Simulation summary

Fe1 Sb2 Sc3 Y3 in Amm2, uniaxial [010] strain of +1% by r2SCAN meta-GGA → volume 24.6 Å³ per atom